Relaxed structures from a DFT study of one NO molecule in amorphous As2Se3

They can include metastable forms, forms that only their symmetry keeps from distorting, and reference structures, such as a clean host or a free molecule. Many lattices were held, and may come from another functional. Learned potentials proposed many of the starting structures, and made any amorphous part.

A cell of the film with one added NO (42 As, 1 N, 1 O and 63 Se atoms, net moment 1 μB), relaxed in r2SCAN+rVV10:
107
Lattice="14.4986 0.0658 0.3982 0.066 14.5726 -0.5141 0.3982 -0.5143 14.3585" pbc="T T T"
O 1.232 8.946 0.078
Se 4.433 5.636 0.169
As 11.836 3.494 0.415
Se 7.698 3.247 0.492
Se 8.516 13.606 0.468
As 0.919 13.859 0.469
Se 12.464 7.064 0.846
Se 3.193 14.072 1.227
As 8.837 8.569 1.258
Se 0.282 11.65 1.342
As 14.522 5.95 1.418
Se 2.673 3.353 1.509
Se 10.963 1.567 1.577
Se 10.089 10.537 1.702
Se 13.791 3.639 1.81
As 4.905 4.179 2
Se 3.734 10.236 2.054
As 7.005 12.848 2.178
As 8.892 2.389 2.468
Se 6.844 8.455 2.748
As 9.704 4.748 2.793
As 3.402 7.933 2.838
Se 5.891 0.404 3.126
Se 11.52 13.2 3.122
Se 1.092 8.436 3.295
Se 10.203 7.839 3.68
As 5.445 10.377 3.709
Se 7.584 5.183 3.835
Se 14.523 6.413 3.799
As 13.799 12.602 3.762
As 2.171 -0.074 3.893
As 2.155 3.669 3.88
Se 4.063 5.122 4.167
Se 8.216 13.073 4.264
As 8.111 7.47 4.626
Se 11.183 4.48 4.671
Se 3.578 12.985 4.654
Se 13.079 10.555 4.802
Se 3.349 1.775 4.873
As 10.876 11.609 4.858
Se 4.478 8.574 4.973
Se 13.581 1.666 5.051
As 11.163 2.121 5.142
As 1.658 11.756 5.441
As 6.483 0.106 5.536
Se 7.623 2.218 5.683
Se 7.663 10.415 6.406
Se 11.088 13.31 6.591
As 1.968 4.393 6.95
Se 2.422 6.731 6.896
Se 0.7 13.432 6.952
As 5.993 11.943 7.136
Se 11.021 6.77 7.291
Se 2.857 10.719 7.267
As 13.73 2.174 7.4
Se 14.071 4.582 7.431
Se 11.339 2.367 7.59
Se 8.086 4.84 7.716
Se 14.118 8.783 7.721
Se 7.529 13.72 7.868
Se 10.751 10.042 8.015
As 8.051 2.444 8.056
Se 3.753 -0.075 8.271
As 12.17 12.001 8.289
As 7.831 8.933 8.358
As 2.337 12.746 8.6
As 0.903 7.227 8.706
Se 5.431 8.647 8.707
As 10.124 5.257 8.936
As 12.08 8.244 8.911
Se 5.879 2.482 9.089
Se 2.629 4.095 9.282
As 5.522 10.915 9.448
As 5.689 0.159 9.735
Se 2.281 8.751 9.98
Se 7.821 10.623 10.073
Se 11.216 13.332 10.066
As 0.707 3.101 10.231
Se 9.244 6.95 10.482
Se 14.065 11.022 10.559
Se 1.541 0.885 10.866
Se 4.829 5.817 10.956
As 13.305 13.225 11.315
Se 8.716 3.694 11.511
As 4.033 13.565 11.624
As 2.983 7.199 11.722
Se 12.102 5.086 11.762
As 6.316 7.444 11.977
Se 8.238 0.223 12.111
Se 1.29 3.921 12.428
As 9.841 5.639 12.42
Se 11.922 8.744 12.545
Se 1.921 12.684 12.584
Se 5.879 12.446 12.725
Se 4.448 8.784 12.754
As 13.381 6.827 12.859
As 13.811 10.283 12.853
Se 4.56 1.158 12.957
Se 13.045 1.526 12.982
As 9.529 2.036 13.046
As 0.902 1.599 13.11
N 1.325 8.325 13.305
Se 12.754 12.349 13.523
As 6.599 0.077 13.922
As 9.709 10.941 13.928
Se 6.915 6.142 13.98
Se 7.833 9.443 13.994

A cell of the film with one added NO (42 As, 1 N, 1 O and 63 Se atoms, net moment 1 μB), relaxed in r2SCAN+rVV10:
107
Lattice="14.1079 -0.1771 -0.0477 -0.1862 14.6482 0.2747 -0.0532 0.2652 14.6009" pbc="T T T"
As 3.085 11.668 0.425
As 9.641 6.21 0.775
Se 4.738 9.936 0.762
Se 0.13 6.225 0.879
As 10.651 12.538 0.905
O 7.198 3.607 0.977
Se 2.358 7.015 1.01
Se 8.676 0.581 1.334
Se 2.585 0.445 1.432
As 4.593 1.84 1.443
As 12.452 0.695 1.535
Se 12.411 11.134 1.738
N 7.847 3.174 1.864
Se 10.4 8.189 1.885
Se 6.396 6.435 2.043
As 0.17 12.893 2.04
Se 3.762 4.03 2.076
Se 5.497 13.383 2.146
Se 8.723 11.529 2.157
Se 1.69 11.013 2.303
Se 13.612 2.443 2.727
As 10.454 1.446 2.831
As 6.979 8.467 3.194
As 7.688 13.646 3.188
As 12.032 7.407 3.527
Se 11.115 5.184 3.67
As 7.638 5.212 3.803
Se 4.78 9.457 3.827
As 1.09 1.221 3.97
As 4.126 13.495 4.144
Se -0.068 13.637 4.346
Se 4.258 1.272 4.407
Se 3.193 6.721 4.609
Se 10.3 14.345 4.709
As 1.904 4.695 5.043
As 6.583 1.725 5.109
Se 7.473 7.197 5.177
Se 13.879 10.262 5.151
Se 6.108 4.106 5.315
Se 10.913 8.641 5.287
As 12.23 4.433 5.706
Se 5.816 12.863 5.733
Se 0.048 6.063 5.869
As 2.056 10.617 5.999
Se 9.458 2.664 6.071
Se 5.129 9.37 6.129
Se 0.167 1.802 6.165
As 12.958 8.604 6.603
As 10.911 0.886 6.765
As 3.782 7.445 6.842
Se 3.038 4.087 7.052
Se 11.03 5.737 7.357
As 10.995 11.55 7.375
As 4.557 14.088 7.423
Se 6.324 1.276 7.495
As 2.162 1.852 7.497
Se 8.642 10.86 7.493
Se 1.625 12.444 7.561
Se 1.959 8.878 7.655
As 9.712 3.899 8.198
Se 9.107 14.213 8.257
Se 12.113 9.796 8.545
Se 6.525 8.415 8.673
As 8.936 8.79 8.675
As 13.746 4.037 8.936
Se 11.308 2.385 9.102
Se 5.074 12.543 9.213
Se 12.716 14.052 9.439
Se 1.147 6.161 9.464
As 2.795 11.751 9.543
As 10.637 12.781 9.474
Se 1.124 2.345 9.591
Se 6.14 4.423 10.272
Se 3.906 7.385 10.479
Se 9.353 6.141 10.552
As 8.553 1.892 10.728
Se 1.959 13.764 10.652
Se 6.417 0.675 10.784
Se 9.002 9.809 10.886
As 6.189 8.06 11.004
As 13.876 12.645 11.006
Se 12.796 4.355 11.123
As 4.118 5.154 11.42
As 7.515 13.378 11.59
As 0.622 5.93 11.77
Se 13.747 7.937 11.901
Se 5.569 10.223 11.886
As 7.638 5.221 11.999
Se 9.5 14.69 12.044
As 10.068 7.949 12.061
As 13.128 1.275 12.319
Se 8.642 3.178 12.761
Se 1.093 2.497 13.059
Se 1.988 10.663 13.227
Se 13.362 13.598 13.214
As 3.859 9.122 13.28
Se 9.952 11.533 13.545
As 2.557 0.679 13.556
Se 4.479 2.123 13.563
Se 5.068 5.797 13.56
Se 8.368 7.856 13.783
Se 6.579 13.25 13.832
Se 11.503 5.87 13.996
Se 11.684 2.025 14.135
As 12.866 7.88 14.131
As 7.65 11.194 14.441
As 2.939 5.168 14.591

A cell of the film with one added NO (42 As, 1 N, 1 O and 63 Se atoms, net moment 1 μB), relaxed in r2SCAN+rVV10:
107
Lattice="14.1079 -0.1771 -0.0477 -0.1862 14.6482 0.2747 -0.0532 0.2652 14.6009" pbc="T T T"
N 6.97 3.435 0.237
As 3.126 11.663 0.46
As 9.67 6.234 0.796
Se 4.751 9.902 0.782
Se 0.141 6.197 0.888
As 10.673 12.519 0.905
Se 2.375 6.962 1.061
O 7.591 3.636 1.213
Se 8.66 0.518 1.343
Se 2.601 0.436 1.45
As 4.657 1.778 1.385
As 12.426 0.704 1.567
Se 12.442 11.125 1.74
Se 10.432 8.215 1.89
As 0.187 12.899 2.05
Se 3.885 3.987 2.069
Se 6.442 6.482 2.093
Se 8.76 11.467 2.14
Se 5.513 13.304 2.17
Se 1.717 11.031 2.336
Se 13.606 2.449 2.738
As 10.399 1.464 2.821
As 7.716 13.576 3.183
As 7.003 8.484 3.295
As 12.058 7.428 3.537
Se 11.137 5.207 3.676
As 7.65 5.221 3.862
Se 4.784 9.466 3.864
As 1.084 1.229 3.984
As 4.159 13.452 4.175
Se 4.279 1.236 4.39
Se -0.077 13.646 4.352
Se 3.198 6.733 4.629
Se 10.269 14.398 4.738
As 1.905 4.706 5.047
As 6.578 1.718 5.134
Se 13.876 10.262 5.162
Se 6.059 4.093 5.304
Se 7.413 7.168 5.273
Se 10.913 8.647 5.29
As 12.235 4.449 5.717
Se 5.861 12.868 5.769
Se 0.056 6.073 5.884
As 2.045 10.624 6.028
Se 9.439 2.707 6.106
Se 0.151 1.801 6.179
Se 5.111 9.391 6.169
As 12.95 8.612 6.618
As 10.897 0.924 6.773
As 3.772 7.455 6.869
Se 3.023 4.084 7.062
Se 11.048 5.757 7.376
As 10.987 11.561 7.362
As 4.554 14.077 7.433
Se 6.293 1.285 7.52
As 2.149 1.847 7.505
Se 8.634 10.871 7.498
Se 1.596 12.447 7.587
Se 1.941 8.879 7.68
As 9.722 3.936 8.23
Se 9.097 14.23 8.252
Se 12.107 9.82 8.55
Se 6.532 8.41 8.693
As 8.938 8.805 8.685
As 13.762 4.038 8.958
Se 11.306 2.409 9.138
Se 5.046 12.539 9.233
Se 12.701 14.064 9.446
Se 1.185 6.141 9.488
As 10.624 12.789 9.462
Se 1.125 2.336 9.609
As 2.765 11.754 9.567
Se 6.16 4.415 10.275
Se 3.922 7.369 10.488
As 8.584 1.83 10.642
Se 9.379 6.172 10.551
Se 1.932 13.768 10.682
Se 6.425 0.66 10.794
Se 8.993 9.824 10.899
As 6.197 8.062 11.024
As 13.843 12.653 11.021
Se 12.81 4.371 11.142
As 4.138 5.143 11.424
As 7.506 13.355 11.601
As 0.648 5.928 11.794
Se 13.795 7.945 11.92
Se 5.545 10.219 11.895
As 7.681 5.207 11.98
Se 9.514 14.653 12.012
As 10.078 7.975 12.075
As 13.085 1.284 12.341
Se 8.745 3.158 12.658
Se 1.057 2.484 13.085
Se 13.306 13.602 13.226
As 3.846 9.116 13.3
Se 1.99 10.671 13.271
Se 4.444 2.045 13.531
Se 9.979 11.529 13.529
As 2.489 0.642 13.584
Se 5.071 5.809 13.572
Se 8.379 7.855 13.796
Se 6.607 13.238 13.855
Se 11.521 5.891 13.998
As 12.908 7.885 14.148
Se 11.656 2.033 14.166
As 7.682 11.17 14.43
As 2.97 5.13 14.625

A cell of the film with one added NO (42 As, 1 N, 1 O and 63 Se atoms, net moment 1 μB), relaxed in r2SCAN+rVV10:
107
Lattice="14.1079 -0.1771 -0.0477 -0.1862 14.6482 0.2747 -0.0532 0.2652 14.6009" pbc="T T T"
As 2.975 4.78 0.106
As 3.016 11.645 0.43
Se 4.672 9.905 0.694
As 9.663 6.264 0.827
Se 0.088 6.153 0.907
As 10.638 12.553 0.964
Se 2.331 6.888 1.112
Se 8.421 0.673 1.277
As 12.345 0.776 1.31
Se 2.558 0.483 1.379
As 4.662 1.709 1.524
Se 12.395 11.126 1.75
Se 10.476 8.242 1.914
Se 6.334 6.383 1.97
As 0.147 12.884 2.042
Se 3.932 3.955 2.131
Se 8.683 11.57 2.166
Se 5.452 13.293 2.194
Se 1.658 11.005 2.335
As 10.318 1.592 2.557
Se 13.499 2.434 2.619
As 6.999 8.415 3.085
As 7.693 13.708 3.196
Se 11.136 5.223 3.64
As 12.097 7.432 3.562
As 7.631 5.13 3.655
As 1.009 1.242 3.847
Se 4.84 9.424 3.808
As 4.106 13.404 4.199
Se -0.108 13.658 4.322
Se 10.3 14.473 4.394
Se 4.17 1.179 4.47
Se 3.111 6.769 4.578
As 1.806 4.743 4.965
Se 7.588 7.122 5.029
As 6.513 1.714 5.065
Se 6.108 4.106 5.229
Se 13.929 10.283 5.25
Se 10.989 8.598 5.376
As 12.131 4.449 5.713
Se 5.778 12.848 5.838
Se -0.029 6.066 5.937
Se 0.07 1.89 6.005
Se 9.461 2.584 5.958
As 2.141 10.586 6.014
Se 5.215 9.27 6.103
As 10.925 0.847 6.742
As 13.03 8.609 6.703
As 3.797 7.393 6.814
Se 3.023 4.042 6.892
As 2.042 1.856 7.348
Se 10.808 5.705 7.327
As 10.939 11.472 7.447
Se 6.378 1.371 7.452
Se 8.599 10.746 7.493
Se 1.79 12.463 7.536
As 4.571 14.22 7.475
Se 2.06 8.882 7.703
As 9.567 3.781 8.106
Se 9.083 14.16 8.166
Se 12.087 9.752 8.638
Se 6.51 8.239 8.661
As 8.9 8.716 8.727
As 13.554 4.09 8.799
Se 11.227 2.273 8.944
Se 0.893 2.369 9.371
Se 0.995 6.156 9.379
Se 5.133 12.92 9.427
Se 12.69 13.929 9.409
As 10.56 12.757 9.488
As 2.928 11.841 9.564
O 3.949 2.129 9.769
Se 6.24 4.405 10.437
Se 3.85 7.216 10.434
N 4.101 1.435 10.701
Se 9.338 6.052 10.73
Se 1.88 13.743 10.658
Se 7.031 1.063 10.866
Se 8.891 9.761 10.922
As 6.086 8.011 10.998
As 13.839 12.544 11.02
Se 12.721 4.261 11.062
As 9.029 2.276 11.527
As 4.121 5.034 11.457
As 0.569 5.808 11.696
As 7.905 13.629 11.73
Se 5.39 10.182 11.791
Se 13.773 7.84 11.907
As 13.378 1.222 12.145
As 10.07 7.961 12.097
As 7.546 5.405 12.223
Se 9.934 0.213 12.406
Se 1.43 2.369 12.766
As 3.728 9.1 13.244
Se 13.445 13.581 13.218
Se 1.858 10.65 13.258
As 2.801 0.578 13.531
Se 8.371 3.52 13.522
Se 4.968 5.8 13.599
Se 9.942 11.575 13.573
Se 4.722 2.02 13.661
Se 6.549 13.269 13.745
Se 8.401 7.937 13.841
Se 12.038 2.285 13.884
Se 11.478 5.907 14.005
As 12.915 7.861 14.154
As 7.63 11.263 14.434

A cell of the film with one added NO (42 As, 1 N, 1 O and 63 Se atoms, net moment 1 μB), relaxed in r2SCAN+rVV10:
107
Lattice="14.1079 -0.1771 -0.0477 -0.1862 14.6482 0.2747 -0.0532 0.2652 14.6009" pbc="T T T"
As 3.003 4.791 0.101
As 3.007 11.663 0.414
Se 4.668 9.927 0.692
As 9.663 6.245 0.825
Se 0.103 6.144 0.908
As 10.622 12.537 0.982
Se 2.343 6.889 1.116
Se 2.526 0.496 1.348
Se 8.394 0.675 1.273
As 12.313 0.785 1.313
As 4.648 1.695 1.484
Se 12.381 11.112 1.768
Se 10.469 8.223 1.921
Se 6.347 6.38 1.974
As 0.122 12.882 2.047
Se 3.954 3.948 2.12
Se 8.659 11.562 2.167
Se 5.434 13.28 2.191
Se 1.658 11.022 2.326
As 10.285 1.594 2.557
Se 13.466 2.43 2.644
As 7.009 8.412 3.093
As 7.689 13.707 3.197
As 12.086 7.412 3.57
As 7.638 5.125 3.663
Se 11.118 5.207 3.66
Se 4.846 9.419 3.807
As 0.99 1.232 3.852
As 4.102 13.406 4.195
Se -0.127 13.65 4.331
Se 4.172 1.191 4.443
Se 10.267 14.462 4.376
Se 3.125 6.762 4.572
As 1.821 4.733 4.956
Se 7.59 7.116 5.039
As 6.508 1.714 5.078
Se 6.116 4.107 5.243
Se 13.935 10.258 5.24
Se 10.986 8.586 5.383
As 12.153 4.421 5.71
Se 5.782 12.855 5.831
Se -0.017 6.051 5.924
Se 0.084 1.877 6.025
Se 9.482 2.563 5.988
As 2.146 10.563 6.007
Se 5.223 9.268 6.101
As 13.03 8.595 6.701
As 10.933 0.82 6.783
As 3.815 7.383 6.808
Se 3.033 4.053 6.894
As 2.099 1.844 7.324
Se 10.867 5.671 7.358
As 10.948 11.469 7.449
Se 6.351 1.374 7.467
Se 8.609 10.74 7.499
Se 1.791 12.438 7.531
As 4.565 14.207 7.475
Se 2.069 8.862 7.698
As 9.61 3.759 8.133
Se 9.08 14.151 8.209
Se 12.1 9.748 8.635
Se 6.516 8.242 8.662
As 8.908 8.707 8.729
As 13.637 4.074 8.811
Se 11.271 2.232 8.949
Se 0.993 2.34 9.389
Se 1.029 6.148 9.402
Se 5.129 12.918 9.427
Se 12.708 13.914 9.414
As 10.574 12.741 9.501
As 2.934 11.814 9.556
N 3.73 2.378 9.678
Se 6.231 4.407 10.428
Se 3.854 7.226 10.438
O 4 1.598 10.516
Se 1.897 13.722 10.646
Se 9.348 6.039 10.729
Se 7.061 1.101 10.891
Se 8.902 9.752 10.924
Se 12.728 4.261 11.04
As 6.091 8.013 10.998
As 13.854 12.552 11.048
As 4.125 5.041 11.464
As 9.077 2.268 11.555
As 0.565 5.813 11.718
As 7.905 13.646 11.72
Se 5.397 10.186 11.791
Se 13.77 7.842 11.913
As 13.346 1.248 12.149
As 10.074 7.949 12.099
As 7.548 5.395 12.219
Se 9.943 0.187 12.428
Se 1.362 2.442 12.793
As 3.734 9.106 13.248
Se 13.47 13.614 13.234
Se 1.854 10.644 13.254
As 2.741 0.629 13.49
Se 8.362 3.523 13.532
Se 4.69 2.033 13.619
Se 4.992 5.823 13.6
Se 9.94 11.562 13.584
Se 6.541 13.264 13.731
Se 8.403 7.922 13.842
Se 11.992 2.296 13.886
Se 11.49 5.899 14.011
As 12.921 7.855 14.168
As 7.617 11.258 14.419

A cell of the film with one added NO (42 As, 1 N, 1 O and 63 Se atoms, net moment 1 μB), relaxed in r2SCAN+rVV10:
107
Lattice="14.1079 -0.1771 -0.0477 -0.1862 14.6482 0.2747 -0.0532 0.2652 14.6009" pbc="T T T"
As 3.049 11.737 0.249
Se 2.467 7.086 0.513
Se 4.731 10.033 0.559
O 13.792 3.725 0.73
As 9.76 6.152 0.762
As 10.667 12.948 0.862
Se 8.315 0.474 1.092
Se 2.348 0.696 1.443
As 4.476 1.884 1.395
N 0.511 4.476 1.372
Se 0.326 7.34 1.384
Se 12.405 11.381 1.605
Se 6.428 6.204 1.809
Se 3.7 4.109 1.986
Se 10.455 8.098 1.98
As 0.18 12.995 2.009
Se 5.06 13.429 1.991
Se 8.137 11.38 2.094
Se 1.698 11.117 2.173
As 9.626 1.606 2.798
As 11.65 0.183 2.894
As 7.018 8.277 2.911
As 7.289 13.488 2.909
Se 12.94 2.103 3.432
As 7.659 5.032 3.582
Se 4.855 9.317 3.613
As 12.001 7.288 3.676
Se 11.035 5.108 3.938
As 3.799 13.56 4.062
As 0.872 1.19 4.186
Se 4.11 1.332 4.378
Se -0.031 13.514 4.426
Se 3.211 6.649 4.471
Se 9.691 14.596 4.828
As 6.463 1.684 4.937
Se 7.539 7.044 4.918
Se 6.085 4.063 5.146
As 1.955 4.646 5.078
Se 13.953 10.118 5.072
Se 10.925 8.64 5.369
Se 5.542 12.81 5.534
As 2.162 10.47 5.832
As 12.304 4.411 5.917
Se 0.123 6.043 5.92
Se 5.285 9.252 5.901
Se 9.475 2.764 6.344
Se 0.338 1.666 6.494
As 12.997 8.587 6.634
As 3.928 7.359 6.671
As 10.958 1.051 7.133
Se 3.129 4.197 7.107
Se 6.439 1.209 7.315
As 4.571 14.102 7.346
As 11.044 11.597 7.44
Se 1.856 12.332 7.378
Se 2.149 8.793 7.546
Se 8.717 10.839 7.502
As 2.433 1.912 7.619
Se 11.237 5.766 7.624
As 9.804 4.015 8.431
Se 9.161 14.202 8.418
Se 6.648 8.327 8.567
Se 12.222 9.844 8.557
As 9.038 8.801 8.72
As 13.927 3.985 9.025
Se 5.34 12.537 9.012
Se 11.356 2.327 9.231
Se 12.896 13.974 9.326
As 3.098 11.656 9.354
Se 1.096 6.232 9.526
As 10.768 12.782 9.569
Se 1.384 2.361 9.729
Se 6.221 4.524 10.248
Se 3.924 7.401 10.31
Se 2.238 13.684 10.405
As 0.118 12.548 10.612
Se 6.353 0.851 10.731
Se 9.387 6.156 10.698
As 6.172 8.162 10.893
Se 9.005 9.836 10.923
As 8.389 2.147 10.977
Se 12.84 4.266 11.156
As 4.085 5.168 11.241
Se 5.463 10.375 11.562
As 7.467 13.559 11.572
As 0.615 5.881 11.833
Se 9.543 0.262 11.935
Se 13.843 7.922 12.02
As 7.527 5.422 12.087
As 10.137 8.02 12.108
As 13.038 0.486 12.292
Se 0.801 2.121 12.929
Se 13.654 12.895 12.861
Se 8.342 3.364 13.064
As 3.893 9.232 13.068
Se 1.957 10.674 13.076
Se 4.311 2.1 13.521
Se 4.855 5.735 13.461
Se 9.978 11.945 13.509
As 2.466 0.559 13.617
Se 6.42 13.331 13.754
Se 8.491 7.932 13.869
Se 11.642 5.898 14.002
As 12.773 8.034 14.153
As 7.677 11.35 14.307
Se 12.069 0.564 14.504
As 2.714 5 14.486

A cell of the film with one added NO (42 As, 1 N, 1 O and 63 Se atoms, net moment 1 μB), relaxed in r2SCAN+rVV10:
107
Lattice="14.1079 -0.1771 -0.0477 -0.1862 14.6482 0.2747 -0.0532 0.2652 14.6009" pbc="T T T"
N 12.568 3.155 0.16
As 2.976 11.617 0.347
O 13.697 3.291 0.432
Se 4.748 10.007 0.665
As 9.644 6.339 0.798
Se 0.162 6.568 0.828
Se 2.449 7.103 0.823
As 10.668 12.876 0.951
Se 8.316 0.544 1.05
Se 2.286 0.655 1.424
As 4.389 1.889 1.375
Se 12.376 11.284 1.697
Se 6.306 6.298 1.924
Se 3.599 4.111 1.955
Se 10.403 8.243 2.017
As 0.154 12.903 2.048
Se 5.028 13.47 2.001
Se 8.093 11.46 2.169
Se 1.639 10.987 2.275
As 9.599 1.762 2.73
As 11.597 0.326 2.892
As 7.265 13.609 2.911
As 6.982 8.354 3.001
Se 12.975 2.184 3.404
As 7.585 5.099 3.644
As 12.003 7.371 3.643
Se 4.843 9.414 3.719
Se 11.016 5.193 3.956
As 3.772 13.609 4.076
As 0.857 1.184 4.161
Se 4.08 1.384 4.39
Se -0.1 13.53 4.433
Se 3.27 6.733 4.516
Se 9.812 0.181 4.555
As 6.434 1.731 4.955
Se 7.528 7.103 4.993
As 2.036 4.702 5.065
Se 13.945 10.143 5.139
Se 6.053 4.103 5.231
Se 10.928 8.668 5.39
Se 5.534 12.852 5.52
Se 0.16 6.092 5.796
As 12.348 4.467 5.885
As 2.162 10.455 5.877
Se 5.277 9.338 6.01
Se 0.362 1.646 6.482
Se 9.47 2.911 6.56
As 3.957 7.402 6.735
As 12.985 8.585 6.663
As 11.005 1.155 7.135
Se 3.048 4.272 7.183
Se 6.45 1.221 7.327
As 11.073 11.625 7.409
Se 1.897 12.322 7.418
As 4.598 14.092 7.382
As 2.493 1.915 7.529
Se 8.72 10.942 7.464
Se 2.122 8.772 7.588
Se 11.438 5.799 7.705
Se 9.241 14.264 8.397
As 10.034 4.092 8.629
Se 6.634 8.44 8.64
Se 12.187 9.858 8.573
As 9.014 8.939 8.755
Se 5.407 12.497 8.997
As 0.001 4.115 9.108
Se 11.542 2.297 9.282
Se 12.995 13.945 9.343
As 3.172 11.598 9.356
As 10.824 12.812 9.544
Se 1.295 6.154 9.574
Se 1.522 2.25 9.699
Se 6.447 4.595 10.223
Se 4.007 7.362 10.409
Se 2.312 13.58 10.485
As 0.179 12.443 10.581
As 8.549 2.01 10.731
Se 9.57 6.456 10.717
Se 6.387 0.886 10.751
Se 8.958 10.077 10.917
As 6.23 8.179 10.973
Se 13.015 4.214 11.191
As 4.305 5.114 11.265
As 7.407 13.541 11.596
Se 13.584 7.976 11.737
Se 5.421 10.337 11.698
Se 9.592 0.151 11.852
As 0.614 6.042 11.852
As 7.831 5.398 12.041
As 10.051 8.338 12.224
As 13.033 0.283 12.287
Se 8.836 3.327 12.732
Se 0.851 1.886 12.789
Se 13.653 12.691 12.839
As 3.925 9.118 13.217
Se 1.941 10.501 13.182
Se 4.222 2.131 13.501
Se 5.096 5.657 13.491
As 2.525 0.422 13.617
Se 9.948 11.923 13.581
Se 6.41 13.395 13.805
Se 8.329 8.072 13.919
Se 11.499 6.122 13.979
As 12.838 8.151 14.024
As 2.876 5.181 14.42
As 7.625 11.393 14.385
Se 12.159 0.401 14.544

A cell of the film with one added NO (42 As, 1 N, 1 O and 63 Se atoms, net moment 1 μB), relaxed in r2SCAN+rVV10:
107
Lattice="14.1079 -0.1771 -0.0477 -0.1862 14.6482 0.2747 -0.0532 0.2652 14.6009" pbc="T T T"
As 3.068 11.675 0.424
Se 4.718 9.92 0.652
As 10.667 12.549 0.733
As 9.705 6.178 0.898
Se 0.137 6.174 0.981
Se 2.373 6.944 1.099
Se 8.504 0.638 1.298
Se 2.577 0.458 1.414
As 4.652 1.743 1.423
As 12.345 0.724 1.467
Se 12.372 11.152 1.704
Se 8.688 11.49 1.823
Se 6.356 6.402 1.999
Se 10.489 8.171 1.979
As 0.144 12.894 2.02
Se 3.915 3.969 2.084
Se 5.473 13.292 2.098
Se 1.685 11.033 2.321
As 10.322 1.527 2.712
Se 13.536 2.42 2.705
As 7.057 8.444 3.094
As 7.718 13.55 3.054
As 12.127 7.384 3.633
As 7.657 5.153 3.677
Se 11.178 5.174 3.722
Se 4.896 9.455 3.817
As 1.041 1.214 3.925
As 4.171 13.443 4.139
Se -0.12 13.636 4.32
Se 4.26 1.229 4.364
Se 3.14 6.801 4.589
Se 10.208 14.421 4.575
O 9.171 11.145 4.689
As 6.582 1.757 5.046
As 1.851 4.772 5
Se 7.692 7.169 5.025
Se 6.118 4.134 5.235
N 8.26 10.575 5.187
Se 13.932 10.249 5.254
Se 11.041 8.533 5.471
Se 5.883 12.902 5.742
As 12.198 4.431 5.798
Se 9.476 2.652 6.034
Se 0.018 6.074 5.989
As 2.141 10.628 6.013
Se 0.142 1.841 6.117
Se 5.251 9.308 6.11
As 10.916 0.866 6.714
As 3.828 7.444 6.821
As 13.083 8.613 6.776
Se 3.068 4.09 6.932
Se 6.369 1.378 7.434
As 2.144 1.889 7.432
Se 10.908 5.717 7.404
As 4.61 14.197 7.386
As 10.918 11.485 7.511
Se 1.748 12.506 7.521
Se 2.108 8.945 7.726
Se 8.561 10.839 7.818
As 9.667 3.804 8.208
Se 9.109 14.202 8.237
Se 6.544 8.156 8.673
Se 12.114 9.795 8.688
As 8.923 8.658 8.785
As 13.662 4.046 8.896
Se 11.309 2.29 9.021
Se 5.148 12.797 9.282
Se 0.986 6.229 9.416
Se 12.757 14.028 9.386
Se 1.118 2.413 9.523
As 2.899 11.863 9.534
As 10.641 12.837 9.535
Se 6.166 4.39 10.358
Se 3.828 7.226 10.404
Se 1.975 13.842 10.626
Se 9.349 5.978 10.721
Se 6.668 0.979 10.772
As 6.063 8.003 11.002
Se 8.906 9.644 10.991
As -0.184 12.826 11.03
Se 12.762 4.295 11.121
As 8.713 2.197 11.266
As 4.072 5.039 11.423
As 7.674 13.592 11.501
As 0.604 5.865 11.736
Se 5.34 10.204 11.682
Se 13.779 7.878 11.988
Se 9.751 0.178 12.082
As 10.092 7.836 12.148
As 7.503 5.339 12.16
As 13.187 1.271 12.252
Se 1.173 2.46 12.978
As 3.727 9.146 13.208
Se 1.884 10.715 13.241
Se 13.379 13.592 13.189
Se 10.013 11.56 13.337
Se 8.285 3.384 13.352
As 2.587 0.625 13.541
Se 4.549 2.015 13.543
Se 4.965 5.798 13.554
Se 6.527 13.242 13.617
Se 8.418 7.797 13.89
Se 11.768 2.125 14.043
Se 11.534 5.843 14.078
As 7.673 11.211 14.139
As 12.911 7.843 14.227
As 2.912 5.097 14.671
